DFT results

## zirconium palladium silicide (ZrPdSi₃) (space group P2/m)
r²SCAN results
heat of formation: -0.53 eV per atom

## intermetallic Pd₇In₂Ga₂ (space group P-1)
r²SCAN results
heat of formation: -0.55 eV per atom

## intermetallic Y₅MgIn₆ (space group Immm)
r²SCAN results
heat of formation: -0.55 eV per atom

## intermetallic Fe₂Ni₃Pd₄ (space group C2/m)
r²SCAN results
heat of formation: -0.05 eV per atom

## intermetallic Zr₂Zn₃In (space group Fmmm)
r²SCAN results
heat of formation: -0.35 eV per atom

## intermetallic BaMg₆ (space group Pnma)
r²SCAN results
heat of formation: -0.05 eV per atom

## intermetallic La₈IrAg₂ (space group C2/m)
r²SCAN results
heat of formation: -0.26 eV per atom

## intermetallic V₃PdPt₁₂ (space group P4/mmm)
r²SCAN results
heat of formation: -0.42 eV per atom

## intermetallic Sc₂Ir₂Ga₃Al (space group Cm)
r²SCAN results
heat of formation: -0.82 eV per atom

## PdIn8Sn2 (space group C2/m)
r²SCAN results
heat of formation: -0.08 eV per atom

## intermetallic Ag₂Zn₈Al₃ (space group P2/m)
r²SCAN results
heat of formation: 0.06 eV per atom

## barium zirconium vanadium oxide (BaZrV₂O₈) (space group C2/m)
r²SCAN results
heat of formation: -3.08 eV per atom